Simulation summary

AM05 predicts that La3GeN3O2 (Fmm2) (remark: doubtful: it includes the strain energy of another functional's geometry) has a heat of formation of -1.8 eV atom⁻¹.
TPSS gives Ga4PAs3 (Pmm2) (remark: doubtful: it includes the strain energy of another functional's geometry) a heat of formation of -0.3 eV atom⁻¹.
PBEsol gives ZnFe2S4 (Fd-3m) a heat of formation of -0.5 eV atom⁻¹.
rev-vdW-DF2 predicts that Sc2Ge2Te5 (P-3m1) has a heat of formation of -0.7 eV atom⁻¹.
LDA predicts that Sr2TiNbO6 (P4/mmm) (remark: doubtful: it includes the strain energy of another functional's geometry) has a heat of formation of -3.4 eV atom⁻¹.
vdW-DF-C09 predicts that GaB3N3Sb (Pmm2) has a heat of formation of -0.3 eV atom⁻¹.
PBEsol predicts that a two-dimensional crystal of Ga4Te2SeS has a heat of formation of -0.4 eV atom⁻¹.
r2SCAN+D4 predicts that InAlSe3 (Cm) (remark: doubtful: it includes the strain energy of another functional's geometry) has a heat of formation of -0.8 eV atom⁻¹.
MACE-MPA-0 (machine-learned potential) predicts that Ga4As3Sb (Cm) has a heat of formation of -0.3 eV atom⁻¹.
MACE-MPA-0 (machine-learned potential) gives Zr2VRu3Si3 (Amm2) a heat of formation of -0.8 eV atom⁻¹.
WC gives Ta3Zr3Sb2 (Pmm2) (remark: doubtful: it includes the strain energy of another functional's geometry) a heat of formation of -0.2 eV atom⁻¹.
PBE+U predicts that Mn5InO7 (P63/mmc) has a heat of formation of -2.0 eV atom⁻¹.